## otherwise H-terminated Si(110), band of the symmetric Sn-Cl stretch of Cl bonded to Sn (mixed with the motion of the slab's own bonds; 2 modes per cell) at the reacting site after the step SnCl4(g) → SnCl3* + Cl* (at two bonded surface atoms (bare Si and bare Si)), 1.3 nm² cell
rev-vdW-DF2 results
remark: the product may have lower forms; less sure, as it couples to atoms that were held
harmonic freq. (intensity-weighted avg.): 334 cm^-1

## α-cristobalite SiO$_{2}$(101) surface with 4.9 single silanol groups per nm², gain peak (mostly the O-H stretch of hydrogen-bonded OH bonded to Si) in the infrared difference spectrum (after less before, reacting groups only, field normal to the surface, 20 cm-1 line width) of the step Hf-O-H* + SiH(NMe2)3 → Hf-O-SiH(NMe2)2* + HNMe2 (earlier: HfCl4 binds at O-H and loses Cl as HCl, then H2O replaces the grafted group's Cl with OH, releasing HCl (three times)), 1.6 nm² cell
r2SCAN+rVV10 results
remark: such values missed their lab check in r2SCAN+rVV10; the product may have lower forms
harmonic normal-mode frequency: 3211 cm^-1

## bare (-111) surface of monoclinic HfO$_{2}$, band of the antisymmetric Hf-O stretch of O bonded to four Hf (mixed with the antisymmetric Hf-O stretch of O bonded to three Hf; one mode per cell) at the reacting site after the step HfCl4 → HfCl3* + Cl*, 1.3 nm² cell
r2SCAN+rVV10 results
remark: such values missed their lab check in r2SCAN+rVV10; the product may have lower forms; less sure, as it couples to atoms that were held
harmonic normal-mode frequency: 463 cm^-1

## diamond-cubic germanium (Fd-3m), B-Si pair (BGe–SiGe), at the measured lattice, charge -1, C3v symmetry, local vibrational mode: the 2nd highest of 4, 2-fold degenerate
HSE06 results
ω$_{harm}$ (64-site cell, 1 k-point): 553 cm^-1

## zinc-blende GaSb (F-43m), Zn on Ga's site next to interstitial H, charge 0, C3v symmetry, local vibrational mode: the highest of 2, mainly a stretch of Sb-H
PBEsol at r2SCAN's lattice results
remark: rough, as the stretch pulls hard on its neighbours
ω$_{harm}$ (64-site cell, 1 k-point): 1763 cm^-1

## ZB indium monophosphide, Mg-P pair (MgIn–PIn), charge 0, C1 symmetry, local vibrational mode: the 2nd highest of 12 found about its light atoms
RPBE at r2SCAN's lattice results
remark: further local modes may be missing
ω$_{harm}$ (64-site cell, 1 k-point): 380 cm^-1

## amorphous InGaZnO$_{4}$ with 6.9 OH/nm², band of the bend of OH bonded to Al and In (the higher in wavenumber of 2 such; one mode per cell) at the reacting site before the step O-H* + O-AlCl2* → (O)2AlCl* + HCl (earlier: AlCl3 monomer binds at O-H and loses Cl as HCl), 1.2 nm² cell
PBEsol results
remark: such values missed their lab check in r2SCAN+rVV10; one small patch, and a learned potential made the glass; other bonds also changed, which the equation doesn't show
harmonic normal-mode frequency: 1222 cm^-1

## bare Ru(0001), band of the C-H stretch of CH3 bonded to three Ru (one mode per cell) at the reacting site after the step AlMe2(OiPr) → AlMe(OiPr)* + Me*, 1.0 nm² cell
PBEsol results
remark: such values missed their lab check in r2SCAN+rVV10; the product may have lower forms
harmonic normal-mode frequency: 2707 cm^-1

## molybdenite (moly disulfide) (P6$_{3}$/mmc), Cl-N pair (ClS–NS), 2H polytype, at the measured lattice, charge -1, Cs symmetry, local vibrational mode: the highest of 4
PBEsol results
mode frequency (harmonic): 596 cm^-1

## cubic boron monoarsenide (F-43m), As-H pair (As$_{\mathrm{B}}$–H$_{\mathrm{i}}$), charge 0, C3v symmetry, local vibrational mode: the highest of 2, mainly a stretch of As-H
HSE06 at r2SCAN's lattice results
ω$_{harm}$ (64-site cell, 1 k-point): 1843 cm^-1

## β-trisilicon tetranitride, Ge-Mg pair (GeSi–MgSi), charge -1, Cs symmetry, local vibrational mode: the 2nd highest of 2, mostly of atoms other than the defect's Mg
HSE06 at r2SCAN's lattice results
mode frequency (harmonic): 1205 cm^-1

## wurtzite gallium mononitride, Ca-F pair (Ca$_{\mathrm{Ga}}$–F$_{\mathrm{i}}$), charge -2, Cs symmetry, local vibrational mode: the highest of 8 found about its light atoms, mostly of atoms other than the defect's F
r2SCAN results
remark: further local modes may be missing
mode frequency (harmonic): 819 cm^-1
harmonic frequency ω with nitrogen-15 substituted for one nitrogen-14 atom at a distance of 2.40 Å from the defect's fluorine: 809 cm^-1